According to r2SCAN+rVV10, a surface Al atom (bonded to 6 Ru and 3 Al, and to 2 C and Ru of the adsorbate; 0.1 Å below the adsorbate-free surface's top heavy atom) beside intact adsorbed tricarbonyl(1,3-cyclohexadiene)ruthenium on clean RuAl(110) (coverage 1.00 per nm²) has a bond length Al-Ru (to the adsorbate) of 2.67 Å.